Q: What does DFT-PBEsol give for Ti-site Si at the Σ5 (310)[001] symmetric tilt grain boundary of cubic rock-salt TiN (one solute atom per 0.57 nm²) (remark: not checked against measurements)?
A: The solute binding energy at the most stable site relative to a substitutional site in bulk TiN, negative if bound is -0.26 eV.